Simulation summary

crystal & space group & case & method & energy relative to the unstrained structure [meV per atom] & mean biaxial stress (tension positive) [GPa] \\
\hline
LaPd2P2 & I4/mmm & +2.4% biaxial strain in the (001) plane & PET-OMat-S (machine-learned potential) & 8.187 & 3.189 \\